We ran r2SCAN + spin-orbit coupling on Be2Nb3 [P4/mbm] (remark: not checked against measurements) and found that its square of the intraband plasma energy along the a axis is 15.8 eV² and its square of the intraband plasma energy along the c axis is 27.2 eV². When the fcc Ir(111) / 1 atomic plane of bcc Ta(110) / fcc Ir(111) junction (listed from the bottom up, matched at 6:5:6 surface cells, strained by up to 0.9%, each crystal's close-packed rows turned from the last one's by 19° then 19°, the two leads aligned) is calculated with r2SCAN + Landauer transport (remark: this method missed its lab check on sharp joins of pure metals; an idealized interface), the Sharvin-corrected specific resistance is 0.995 fΩ m², the mean reflection coefficient for electrons is 65.4 % and the ballistic Landauer conductance per unit area is 0.6567 ×10¹⁵ S/m². We ran r2SCAN+rVV10 on the reaction O-H* + SiMe3(OMe) → O-SiMe3* + MeOH (first ligand exchange) on hydroxyl-terminated α-Al2O3(0001), 15.3 bridging OH per nm² (cell cross-section 1.37 nm² parallel to the surface) and found that its zero-point vibrational contribution to the activation energy out of the adsorbed precursor state is -0.11 eV, its ΔE_ZPE of the TS with respect to the separated reactants is -0.10 eV, its ZPE correction to the adsorption energy of the unreacted adsorbed state is 0.00 eV and its ΔZPE of reaction (separated reactants → separated products) is -0.04 eV. When the O atom (of those within 4 Å) whose 1s level changes most at interstitial H (charge -1) in amorphous InZnO_x (In/Zn = 1/1) is calculated with r2SCAN ΔSCF (remark: not checked against measurements; a learned potential made the glass; without the cell's charged background, about 0.2 eV higher per unit of positive charge; some sites may ionize in a larger cell; some sites include a lasting rearrangement of the glass; most sites probably have a lower form), the O 1s ⟨ΔE_b⟩ over 16 sites (zero at the mean O binding energy of the film without defects) is -0.40 eV, the lowest O 1s core-level shift among 16 sites, relative to the mean O 1s binding energy of the defect-free film is -1.09 eV, the O 1s core-level binding energy shift relative to the O average in the defect-free film (maximum over 16 sites) is 0.16 eV, the O 1s core-level shift (CLS) from the mean O 1s binding energy of the defect-free film, averaged over the 3 sites with 2 In and 1 Zn nearest neighbours is -0.38 eV, the O 1s core-level shift (CLS) from the mean O 1s binding energy of the defect-free film, averaged over the 4 sites with 2 In and 2 Zn nearest neighbours is -0.36 eV and the O 1s core-level shift (CLS) from the mean O 1s binding energy of the defect-free film, averaged over the 3 sites with 3 In and 1 Zn nearest neighbours is -0.51 eV.